DFT results

* single Ir adatom at an A-type step on Ir(111) with 50% Zn in the edge row, at every other site: transition-state theory on RPBE with r²SCAN+rVV10's prefactor (remark: the same calculation in r2SCAN+rVV10 missed its lab check on barriers; the adatom is metastable, as it's lower once it enters or rearranges the surface; the added element's arrangement is assumed; the prefactor is assumed, and may be tenfold off; only a scale, as the barrier is under 3 kT) rate per path of descending the step by exchange (250 °C) 2.8e+11 s⁻¹, rate per path of descending the step by exchange (400 °C) 4.6e+11 s⁻¹
* one adsorbed Rh atom at a B-type step (triangular, {111}-like step face) on Rh(111): transition-state theory on RPBE with PBEsol's prefactor (remark: the same calculation in r2SCAN+rVV10 missed its lab check on barriers; the prefactor is assumed, and may be tenfold off) rate per path of descending the step by exchange (25 °C) 1.6e+07 s⁻¹, rate per path of descending the step by exchange (100 °C) 1.7e+08 s⁻¹, rate per path of descending the step by exchange (250 °C) 2.6e+09 s⁻¹, rate per path of descending the step by exchange (400 °C) 1.1e+10 s⁻¹
* isolated Al adatom at a close-packed step edge of Cu(100): transition-state theory on RPBE with r²SCAN+rVV10's prefactor (remark: the same calculation in r2SCAN+rVV10 missed its lab check on barriers; the prefactor is assumed, and may be tenfold off) rate per path of descending the step by exchange (25 °C) 7.8e+07 s⁻¹, rate per path of descending the step by exchange (100 °C) 7.6e+08 s⁻¹, rate per path of descending the step by exchange (250 °C) 1e+10 s⁻¹, rate per path of descending the step by exchange (400 °C) 4.3e+10 s⁻¹
* single Ru adatom at a B step (with a triangular microfacet) of Ru(0001), with Zn in every third edge site: transition-state theory on RPBE with PBEsol's prefactor (remark: the same calculation in r2SCAN+rVV10 missed its lab check on barriers; functionals disagree on its spin; the added element's arrangement is assumed; the prefactor is assumed, and may be tenfold off) rate per path of descending the step by exchange (25 °C) 2.4e+09 s⁻¹, rate per path of descending the step by exchange (100 °C) 1e+10 s⁻¹, rate per path of descending the step by exchange (250 °C) 5.3e+10 s⁻¹, rate per path of descending the step by exchange (400 °C) 1.3e+11 s⁻¹